BEEF-vdW gives Mg2HfN2 in P-3m1 (compare: mixture) a formation energy calculated with the BEEF-vdW functional of -1.014 eV per atom, a Bayesian error estimate for the energy of formation (BEEF-vdW) of 0.202 eV per atom, an uncertainty in the energy above the competing-phase mixture of 9 meV atom⁻¹ and a fraction of the ensemble in which it is lower in energy than the mixture of competing phases of 0.00 %. BEEF-vdW gives LiHf3N4 in Pm-3m (compare: mixture) a formation energy calculated with the BEEF-vdW functional of -1.508 eV per atom, a Bayesian error estimate for the energy of formation (BEEF-vdW) of 0.230 eV per atom, an uncertainty in the energy above the competing-phase mixture of 4 meV atom⁻¹ and a fraction of the ensemble in which it is lower in energy than the mixture of competing phases of 0.00 %.